DFT results

Q: What does PBEsol give for Zr2RhP (Amm2)?
A: The average volume per atom is 17.3 Å3/atom.